We ran HSE06 on NbNi₂Al₅ (I4/mmm) and found that its density of states N(E) averaged over approximately E_F ± 0.2 eV is 0.190 states/eV per atom.
We ran r2SCAN+SOC on ZrTi₂Nb₆ (C2/m) and found that its density of states N(E) averaged over approximately E_F ± 0.2 eV is 1.557 states/eV per atom.
We ran PBEsol on Pd₆ZnIn₅(010) surface (C2/m) (20.5 Å film) and found that its density of states N(E) averaged over approximately E_F ± 0.2 eV is 0.372 states/eV per atom.
We ran HSE06 on V₇Si (I4/mmm) and found that its density of states N(E) averaged over approximately E_F ± 0.2 eV is 0.890 states/eV per atom.